Simulation summary

With HSE06, we obtain for a Mg atom occupying a Na lattice site (4-fold site) in Na10Sn12Sr in I-43m, No. 217 (1 in every 20 substituted) a computed maximum bandgap in the neighbourhood of the Fermi energy of 0.843 eV and a computed E_LUMO − E_HOMO of 0.000 eV.